Calculated properties

Crystal, Symmetry, Method, Remark, Result
monoclinic CsKAs2O4, C2, PBEsol, -, hole effective mass (harmonic mean over directions) 2.981 m0; polycrystalline shear modulus in the Voigt-Reuss-Hill approximation 10.58 GPa; VRH Young's modulus 27.48 GPa; ν_VRH 0.299; v_L (polycrystal) 3.039 km/s
Mg4PbSiO8, P3m1, PBEsol, -, hole effective mass (harmonic mean over directions) 3.783 m0
tetragonal NaAlSnTe4, I-4, r²SCAN, doubtful, hole effective mass (harmonic mean over directions) 1.141 m0
rhombohedral GeHfO3, R3m, r²SCAN, -, hole effective mass (harmonic mean over directions) 1.481 m0
Pb5SSe3Te, R3m, HSE06, doubtful, hole effective mass (harmonic mean over directions) 0.138 m0
HfSn2S3Se3, R3, r2SCAN+D3(BJ), doubtful: two programs disagree under rVV10, hole effective mass (harmonic mean over directions) 0.467 m0
monoclinic NaAlS2, C2/c, PBEsol, doubtful, hole effective mass (harmonic mean over directions) 0.704 m0
Mg2HgZnTeS3, Cm, PBEsol+U, -, hole effective mass (harmonic mean over directions) 0.373 m0; mixing enthalpy with respect to I-42m Mg2HgZnS4 and I-42m Mg2HgZnTe4 24.92 meV/atom
Rb2PdCl4, P4/mmm, LAK, doubtful, hole effective mass (harmonic mean over directions) 3.214 m0
tetragonal MgHgZn2Se4, I-42m, AM05, -, hole effective mass (harmonic mean over directions) 0.242 m0
orthorhombic Cs2PtI2Br2, Pmm2, LAK, doubtful, hole effective mass (harmonic mean over directions) 3.613 m0
tetragonal HgCaC4N4S4, I-4, PBEsol, -, hole effective mass (harmonic mean over directions) 3.736 m0